DFT results

NbCuSi2 (P4/nmm) | r²SCAN | abs(C_Q) for Cu: 9.47 MHz | highest ν_NQR(Cu): 4.73 MHz
fergusonite LuNbO4 (C2/c) | r²SCAN | abs(C_Q) for Nb: 76.4 MHz | highest ν_NQR(Nb): 12.3 MHz
GaCu2Se3 (Imm2) | r²SCAN | abs(C_Q) for Ga: 10.2 MHz | highest ν_NQR(Ga): 5.45 MHz
NiGeS (Pca21) | r²SCAN | abs(C_Q) for Ge: 41.4 MHz | highest ν_NQR(Ge): 6.90 MHz | V_zz(S): 2.00 ×10²¹ V/m² | asymmetry parameter of the electric field gradient at S: 0.36 | abs(C_Q) for S: 3.36 MHz | highest ν_NQR(S): 1.72 MHz
AlAg6Y2 (P-3m1) | r²SCAN | abs(C_Q) for Al: 0.434 MHz | highest ν_NQR(Al): 0.130 MHz
MnZrSi (Pnma) | r²SCAN | abs(C_Q) for Mn: 13.3 MHz | highest ν_NQR(Mn): 3.58 MHz | V_zz(Si): 1.35 ×10²¹ V/m² | asymmetry parameter of the electric field gradient at Si: 0.42
Al7NiLa2Ge4 (P-421m) | r²SCAN | abs(C_Q) for Ni: 4.12 MHz | highest ν_NQR(Ni): 2.06 MHz
double perovskite TaAlCa2O6 | r²SCAN | abs(C_Q) for Al: 0.524 MHz | highest ν_NQR(Al): 0.148 MHz | V_zz(Ta): 2.45 ×10²¹ V/m² | asymmetry parameter of the electric field gradient at Ta: 0.94 | abs(C_Q) for Ta: 188 MHz | highest ν_NQR(Ta): 36.4 MHz
Nb6CaCs2Cl18 (R-3) | r2SCAN+rVV10 | abs(C_Q) for Ca: 0.346 MHz | highest ν_NQR(Ca): 0.074 MHz | V_zz(Nb): -8.15 ×10²¹ V/m² | asymmetry parameter of the electric field gradient at Nb: 0.01 | abs(C_Q) for Nb: 63.0 MHz | highest ν_NQR(Nb): 10.5 MHz
Zn2Rh3Ru (P4/mmm) | r²SCAN | abs(C_Q) for Zn: 3.01 MHz | highest ν_NQR(Zn): 0.903 MHz
Mn3KRb2Br9 (R-3m) | r2SCAN+U+rVV10 | abs(C_Q) for K: 0.505 MHz | highest ν_NQR(K): 0.253 MHz
BiTiHfAs (P-6m2) | r²SCAN | abs(C_Q) for Ti: 6.93 MHz | highest ν_NQR(Ti): 1.49 MHz | V_zz(As): 1.45 ×10²¹ V/m² | asymmetry parameter of the electric field gradient at As: 0.00 | abs(C_Q) for As: 10.9 MHz | highest ν_NQR(As): 5.45 MHz